Calculated properties

| compound | symmetry | system | functional | result |
|---|---|---|---|---|
| AuCoSi₂ (010) | #26 | thickness t = 6.0 Å | PET-OMat-S (machine-learned potential) | γ_surf 1.2 J/m2 |
| Fe₃Ni₂Co | #156 | substitutional platinum on the nickel site (next to 2 Co, 9 Fe and 3 Ni), 25% Pt-doped | PBEsol | DOS within ~0.4 eV of EF 0.918 states/eV per atom; degree of spin polarisation around EF -48.44 %; cell spin magnetic moment 21.47 Bohr magnetons; maximum atom-resolved spin moment 2.711 Bohr magnetons |